CaHfN2 (R-3m); r²SCAN; ε_inf 8.10; minimum optical phonon frequency at q = 0 127 cm^-1; highest zone-centre vibrational frequency including the LO shift 633 cm^-1